formula	symmetry	system	method	remark	result
GeSSe	P3m1	nanosheet, 2-layer	PBE+D3(BJ)	doubtful	E_vac − EF 5.48 eV
ordered GaTe0.5Se0.5	R3m	nanosheet, 3-layer	rSCAN	doubtful	CBM depth below vacuum 3.75 eV
ordered Cd0.5Mg0.5S0.5Se0.5	Pmm2	-	DFT (PBE)	-	atomic volume 26.3 Å3/atom
ordered W0.5Mo0.5SeS	P3m1	bismuth substituting for selenium (next to 3 W), 1-in-8 replacement	HSE06 hybrid DFT	doubtful	net μ_spin per cell 0.500 μ_B; largest single-site spin moment (m_max) 0.092 μ_B
intermetallic RhCo	P-6m2	palladium substituting for cobalt, x_Pd = 8.33%	DFT (PBE)	-	mean density of states in a window of roughly ±0.4 eV centred on EF 1.175 states/eV per atom; spin polarization near the Fermi level -21.56 %; net μ_spin per cell 29.17 μ_B; largest single-site spin moment (m_max) 2.006 μ_B
ordered W0.5Mo0.5PCl	P3m1	tellurium substituting for chlorine (next to 3 Mo), 1-in-8 replacement	PBE+D3(BJ)	-	a-axis lattice constant 3.165 Å; c 12.16 Å; average of the 3 shortest interatomic distances from the doping site 2.712 Å; ΔV_atom/V_atom 0.872 %
Ge2SbScTe5	P3m1	neutral antimony-on-scandium antisite defect, 36 atoms per supercell, pure elements as reference	PET-OMAD-S (machine-learned potential)	doubtful: it includes the strain energy of another functional's geometry	defect formation enthalpy ΔHf 2.57 eV
zirconium tin selenide ZrSnSe4	P2/m	iodine substituting for selenium (next to 2 Sn and 1 Zr), 1-in-16 replacement	DFT (PBE)	-	mean density of states in a window of roughly ±0.4 eV centred on EF 0.207 states/eV per atom
ordered In0.25Ga0.25Al0.5P0.25As0.75	Amm2	-	DFT (PBEsol)	-	atomic volume 23.4 Å3/atom
ordered Mg0.5Zn0.5Ge2O5	Amm2	-	rigid-ion Morse (force field)	-	polycrystalline shear wave velocity 4.107 km/s; elastic Debye temperature θD 619.5 K
In2GaAs3	Imm2	(100) surface, 6.3 Å film	PBE+D3	doubtful: it includes the strain energy of another functional's geometry	surface energy γ 0.67 J/m^2
magnesium zinc oxide MgZn5O6	R3	neutral oxygen-site vacancy (site 1 of 4), supercell of 24 atoms	DFT (PBE)	-	mean outward relaxation of the nearest neighbours around the defect -0.148 Å; max. displacement of host atoms 0.270 Å